We ran r2SCAN meta-GGA on Hf4 N3 Zn1 (space group P6₃/mmc, No. 194) and found that its atomic volume is 13.5 Å^3/atom.

When Li3CaGa2 (space group Cmcm) (spin-orbit: if heavy) is calculated with r2SCAN meta-GGA, the r2SCAN resistivity of a square wire of width 8 nm at 300 K, including any spin-orbit correction is 35.8 μΩ·cm.

When B2 YAu (space group Pm-3m) is calculated with r2SCAN meta-GGA, the enthalpy of formation is -0.92 eV per atom.

We ran r2SCAN meta-GGA on Hf1 N1 Zr3 (space group Pmn2₁, No. 31) and found that its atomic volume is 19.2 Å^3/atom.

When Zr₂InC MAX phase is calculated with r2SCAN with the coupling to phonons, the electronic specific heat coefficient γ calculated with r2SCAN is 2.90 mJ/(mol K²).

When Ca4Nb6O19 (space group I23) is calculated with HSE06 hybrid DFT, the theoretical E_g^dir is 3.53 eV.

We ran optB86b-vdW on N3 O1 Zr4 (space group Pm-3m, No. 221) and found that its theoretical band gap is 0.00 eV.

When Ag1 Ga1 Se4 Sn1 (space group I-4, No. 82) is calculated with strained cells' stresses (r2SCAN+rVV10), the longitudinal (P-wave) modulus fed into AMSET is 56 GPa.

We ran r2SCAN meta-GGA on Ag3 In2 Rb1 (space group Cmcm, No. 63) and found that its r2SCAN resistivity of a square wire of width 8 nm at 300 K, including any spin-orbit correction is 38.6 μΩ·cm, its Drude relaxation time at 300 K (r2SCAN, with any spin-orbit correction) is 9.0 fs, its r2SCAN Ziman electron-phonon resistivity at 77 K, SOC-corrected where applicable is 11.20 μΩ·cm, its Drude plasma energy at the r2SCAN level, with any correction for the spin-orbit interaction is 3.34 eV, its relative increase in electron-phonon resistivity with temperature at 300 K in r²SCAN (spin-orbit correction included, if any) is 0.339 % per K and its electrical resistivity anisotropy ratio (max/min) is 10.33.

We ran r2SCAN meta-GGA on Ti3Ta2B6 (space group Cmmm) and found that its atomic volume is 10.2 Å^3/atom.

We ran r2SCAN meta-GGA on B3 Ru2 (space group P6₃/mmc, No. 194) and found that its bulk resistivity at room temperature is 5.2 μΩ·cm.

We ran DD-r2SCANH on Ca5 N6 Si2 (space group C2/m, No. 12) and found that its energy by which the lowest direct gap exceeds the band gap with the DD-r2SCANH functional is 0.04 eV.

We ran r2SCAN meta-GGA on Ag2 Ba5 Bi1 (space group I4/mcm, No. 140) and found that its atomic volume is 41.3 Å^3/atom.

We ran r2SCAN meta-GGA on the (201) face of Si2 Zr3 (space group P4/mbm, No. 127) and found that its surface energy is 1.96 J m⁻².

We ran r2SCAN meta-GGA on Ga2 Y1 (space group P6/mmm, No. 191) and found that its phonon-limited resistivity at 300 K along the most conductive direction (r2SCAN, with any spin-orbit correction) is 23.11 μΩ·cm.

When Al1 La1 Zn1 (space group C2/m, No. 12) is calculated with r2SCAN meta-GGA, the enthalpy of formation is -0.48 eV per atom.